Computed values

PET-MAD-S 1.6 (machine-learned potential) run on tetragonal Ag₄In (space group I4/m, tetragonal) finished: shear modulus (Hill average) = 22.27 GPa, Young's modulus (Hill average) = 60.95 GPa, elastic constant C11 = 100.7 GPa, elastic constant C12 = 60.91 GPa, elastic constant C13 = 70.18 GPa, elastic constant C33 = 92.33 GPa
MACE-MPA-0 (machine-learned potential) run on monoclinic Ti₄Mo (space group P2₁/m, monoclinic) finished: shear modulus (Hill average) = 13.89 GPa, Young's modulus (Hill average) = 39.85 GPa, Poisson's ratio (Hill average) = 0.435, longitudinal speed of sound in a polycrystal = 4.564 km/s, transverse speed of sound in a polycrystal = 1.552 km/s, elastic Debye temperature = 206.2 K; vs measured: Ti0.8Mo0.2 (alloy, bcc (β), Im-3m): Debye temperature = 305 K (calorimetric, low-temperature specific heat)
SevenNet-l3i5 (machine-learned potential) run on rhombohedral Sc₄Ru₃Ga (space group R3̄m, rhombohedral) finished: shear modulus (Hill average) = 27.78 GPa, Young's modulus (Hill average) = 77.78 GPa, elastic constant C11 = 162.3 GPa, elastic constant C12 = 113.3 GPa, elastic constant C13 = 112.1 GPa, elastic constant C33 = 168.5 GPa
hybrid DFT (HSE06) run on tetragonal MgCu₂SnTe₄ (space group P4̄2m, tetragonal) finished: shear modulus (Hill average) = 19.63 GPa, Young's modulus (Hill average) = 51.40 GPa, elastic constant C11 = 61.30 GPa, elastic constant C12 = 37.06 GPa, elastic constant C13 = 36.33 GPa, elastic constant C33 = 62.48 GPa
PET-OMat-S (machine-learned potential) run on orthorhombic Ag₂GeS₂Se (space group Cmc2₁, orthorhombic) finished: shear modulus (Hill average) = 15.03 GPa, Young's modulus (Hill average) = 40.90 GPa, Poisson's ratio (Hill average) = 0.360, longitudinal speed of sound in a polycrystal = 3.733 km/s, transverse speed of sound in a polycrystal = 1.744 km/s, elastic Debye temperature = 202.2 K
PET-OMat-S (machine-learned potential) run on rhombohedral MnFe₂Ni₂ (space group R3̄m, rhombohedral) finished: shear modulus (Hill average) = 40.06 GPa, Young's modulus (Hill average) = 110.5 GPa, elastic constant C11 = 253.9 GPa, elastic constant C12 = 90.81 GPa, elastic constant C13 = 87.39 GPa, elastic constant C33 = 338.5 GPa
PET-OMAD-S (machine-learned potential) run on tetragonal Ag₇Cu (space group P4/mmm, tetragonal) finished: shear modulus (Hill average) = 37.98 GPa, Young's modulus (Hill average) = 102.9 GPa, elastic constant C11 = 174.7 GPa, elastic constant C12 = 71.64 GPa, elastic constant C13 = 106.2 GPa, elastic constant C33 = 139.7 GPa
DFT (PBEsol) run on rhombohedral TlAsTe₂ (space group R3̄m, rhombohedral) (remark: doubtful: it relaxed to a cell whose proportions differ from the given one's by over 8%) finished: shear modulus (Hill average) = 23.10 GPa, Young's modulus (Hill average) = 58.17 GPa, Poisson's ratio (Hill average) = 0.259, longitudinal speed of sound in a polycrystal = 3.069 km/s, transverse speed of sound in a polycrystal = 1.750 km/s, elastic Debye temperature = 187.6 K